Formula & Space group & Method & Result \\
\hline
LiV2O4 & P41 & r2SCAN+U & density 4.07 g/cm³; energy above competing phases 20 meV/atom \\
TiTaMoB6 & P-6m2 & DFT-r2SCAN & density 8.20 g/cm³; energy above competing phases 66 meV/atom; cohesive energy 6.87 eV/atom; states at Fermi level 0.37 per eV per atom \\
ordered Cs2.5Na0.5As & R-3m & r2SCAN+rVV10 & density 4.11 g/cm³; cohesive energy 1.86 eV/atom \\
LiZnPS4 & P-421m & r2SCAN+rVV10 & density 2.64 g/cm³; energy above competing phases 23 meV/atom; cohesive energy 3.50 eV/atom \\
Li2PtBi & F-43m & DFT-r2SCAN & density 10.09 g/cm³; cohesive energy 3.34 eV/atom; states at Fermi level 0.30 per eV per atom \\
LiCuNbBr7 & C2 & r2SCAN+rVV10 & density 4.45 g/cm³; energy above competing phases 12 meV/atom; cohesive energy 3.30 eV/atom \\
KBaCo2O4 & I-4 & r2SCAN+U & density 4.96 g/cm³; energy above competing phases 36 meV/atom \\
Ti2Mo2N3 & R-3m & DFT-r2SCAN & density 7.41 g/cm³; cohesive energy 6.24 eV/atom; states at Fermi level 0.37 per eV per atom \\